First-principles data

Calculations on a V_S⁰ center (next to 1 Ca, 2 Pb and 3 Sr) in monoclinic Sr₂CaPbS₄ (space group P2/m, No. 10) (32-atom supercell, referenced to the pure elements) with HSE yield a formation energy E_f of 3.81 eV.
Calculations on a neutral P vacancy (site 1 of 3) in Al7P3As4 (space group R3m) (56-atom cell, from the pure elements) with r2SCAN+rVV10 (remark: doubtful: it includes the strain energy of another functional's geometry) yield a formation energy E_f of 4.47 eV.
With LDA, we obtain for a V_O⁰ center (next to 3 Ir) in rhombohedral MoIr₃O₈ (space group R3̄, No. 148) (24-atom supercell, referenced to the pure elements) (remark: doubtful: it includes the strain energy of another functional's geometry) a formation energy E_f of 4.63 eV.
Calculations on a neutral Ni vacancy (next to 8 Co and 4 Ni) in Co4Ni3Ag (space group P2/m) (32-atom cell, from the pure elements) with r2SCAN+rVV10 yield a formation energy E_f of 2.02 eV.
Calculations on a V_Na⁰ center (site 2 of 2) in rhombohedral Na₂ScAgF₆ (space group R3, No. 146) (30-atom supercell, referenced to the pure elements) with HSE (remark: doubtful: it includes the strain energy of another functional's geometry) yield a formation energy E_f of 4.93 eV.
Calculations on a V_Hf⁰ center in L21 HfCo₂Al (32-atom supercell, referenced to the pure elements) with GGA-PBEsol yield a formation energy E_f of 4.12 eV.
With r²SCAN, we obtain for a Zn_Cd⁰ center (site 1 of 2) in monoclinic MgCd₂Zn₄O₇ (space group Cm, No. 8) (42-atom supercell, referenced to the pure elements) a formation energy E_f of -0.71 eV.
With SevenNet-0 (machine-learned potential), we obtain for a neutral Pd vacancy (site 1 of 4) in TaPd9Zn2 (space group P4/mmm) (48-atom cell, from the pure elements) a formation energy E_f of 1.50 eV.
With r²SCAN, we obtain for a V_Cu⁰ center in tetragonal Ti₂MnPt₂CuAl₂ (space group P4̄m2, No. 115) (32-atom supercell, referenced to the pure elements) a formation energy E_f of -0.06 eV.
With HSE, we obtain for a V_Mg⁰ center (site 4 of 5) in tetragonal Mg₁₂RhIn₃ (space group P4/mmm, No. 123) (32-atom supercell, referenced to the pure elements) (remark: doubtful: it includes the strain energy of another functional's geometry) a formation energy E_f of 0.78 eV.
Calculations on a V_Ir⁰ center in tetragonal ScIrCoB₂ (space group I4̄m2, No. 119) (25-atom supercell, referenced to the pure elements) with MACE-MPA-0 (machine-learned potential) yield a formation energy E_f of 2.75 eV.
With PET-OMat-S (machine-learned potential), we obtain for a v_C⁰ center (next to 3 Ta and 3 V) in rhombohedral Ta₄VCrC₄ (space group R3̄m, No. 166) (40-atom supercell, referenced to the pure elements) a formation energy E_f of 1.49 eV.
Calculations on a W_Mo⁰ center in hexagonal WTiMo₂Te₈ (space group P6̄m2, No. 187) (48-atom supercell, referenced to the pure elements) with rev-vdW-DF2 (remark: doubtful: it includes the strain energy of another functional's geometry) yield a formation energy E_f of 0.43 eV.
Calculations on a V_Ir⁰ center (8-fold site) in monoclinic La₃Ir₃Ga₂ (space group P2₁/m, No. 11) (32-atom supercell, referenced to the pure elements) with r2SCAN+SOC (remark: doubtful: it includes the strain energy of another functional's geometry) yield a formation energy E_f of 1.26 eV.
Calculations on a neutral Cu vacancy (site 3 of 5) in Ti6RuCu5 (space group P4mm) (48-atom cell, from the pure elements) with GGA-PBEsol yield a formation energy E_f of 1.43 eV.
With SevenNet-0 (machine-learned potential), we obtain for a V_Sc⁰ center (site 4 of 4) in trigonal ordered Sc₀.₅In₀.₁₂₅Ga₀.₃₇₅N (space group P3m1, No. 156) (48-atom supercell, referenced to the pure elements) a formation energy E_f of 8.49 eV.
Calculations on a neutral S-on-Pb antisite (site 3 of 3) in PbCdS2 (space group P1) (24-atom cell, from the pure elements) with HSE (remark: doubtful: it includes the strain energy of another functional's geometry) yield a formation energy E_f of 2.00 eV.
With r2SCAN+D4, we obtain for a V_Cs⁰ center (next to 2 As, 4 Ca, 4 Cs and 4 P) in tetragonal ordered CsCaP₀.₅As₀.₅ (space group P4mm, No. 99) (48-atom supercell, referenced to the pure elements) a formation energy E_f of 2.08 eV.
With HSE, we obtain for a Ti_Co⁰ center in hexagonal Ti₅Co₃ (space group P6₃/mcm, No. 193) (Co-rich environment, 32 atoms per supercell) (remark: doubtful: it includes the strain energy of another functional's geometry) a formation energy E_f of 1.02 eV.
Calculations on a Hᵢ⁰ center in tetragonal YScNb₂Ge₂ (space group P4mm, No. 99) (24-atom supercell, referenced to the pure elements) with r2SCAN-L (remark: doubtful: it includes the strain energy of another functional's geometry) yield a formation energy E_f of -0.80 eV.
With HSE, we obtain for a V_Sb⁰ center (8-fold site) in orthorhombic BaCaZnSb₂ (space group Cmc2₁, No. 36) (30-atom supercell, referenced to the pure elements) (remark: doubtful: it includes the strain energy of another functional's geometry) a formation energy E_f of 3.17 eV.
With PET-OMat-S (machine-learned potential), we obtain for a neutral Tl-on-Te antisite (next to 3 Ti) in TlCuTiTe3 (space group P-1) (36-atom cell, from the pure elements) a formation energy E_f of 1.53 eV.
With GGA-PBEsol, we obtain for a V_O⁰ center (next to 2 Mn and 1 Pd) in monoclinic MnPdO₄ (space group P2₁/c, No. 14) (36-atom supercell, referenced to the pure elements) (remark: doubtful: it relaxed to a cell whose proportions differ from the given one's by over 8%) a formation energy E_f of 2.14 eV.
With SevenNet-0 (machine-learned potential), we obtain for a neutral O interstitial in MgPt5Ag2 (space group C2/m) (32-atom cell, from the pure elements) a formation energy E_f of 0.40 eV.
With PET-OMat-S (machine-learned potential), we obtain for a neutral Co-on-In antisite in Y3Co3In (space group Cmcm) (42-atom cell, from the pure elements) a formation energy E_f of 0.94 eV.
With HSE, we obtain for a V_Pt⁰ center (site 3 of 4) in tetragonal MoPt₉In₂ (space group P4/mmm, No. 123) (24-atom supercell, referenced to the pure elements) (remark: doubtful: it includes the strain energy of another functional's geometry) a formation energy E_f of 1.33 eV.
Calculations on a V_Sc⁰ center (next to 3 In, 2 Sc and 3 Te) in hexagonal Sc₁₀In₃Te₃ (space group P6̄2m, No. 189) (32-atom supercell, referenced to the pure elements) with r2SCAN+rVV10 yield a formation energy E_f of 1.37 eV.
With GGA-PBEsol, we obtain for a Zr_S⁰ center (5-fold site) in cubic Sc₆ZrS₈ (space group Fm3̄m, No. 225) (30-atom supercell, referenced to the pure elements) a formation energy E_f of 3.12 eV.
With LDA, we obtain for a neutral Hg-on-Zn antisite in CdHg2ZnTe4 (space group P-4m2) (32-atom cell, from the pure elements) a formation energy E_f of 0.51 eV.
With r2SCAN+SOC, we obtain for a neutral Mg vacancy in Mg2Au9 (space group P-1) (33-atom cell, Mg-rich) (remark: doubtful: it includes the strain energy of another functional's geometry) a formation energy E_f of 2.14 eV.
With HSE, we obtain for a V_Pt⁰ center in tetragonal TiPtAu (space group I4mm, No. 107) (27-atom supercell, referenced to the pure elements) (remark: doubtful: it includes the strain energy of another functional's geometry) a formation energy E_f of 2.34 eV.
Calculations on an Irᵢ⁰ center in tetragonal LaZr₂Ir₂ (space group I4/mmm, No. 139) (25-atom supercell, referenced to the pure elements) with vdW-DF-C09 (remark: doubtful: it includes the strain energy of another functional's geometry) yield a formation energy E_f of -0.34 eV.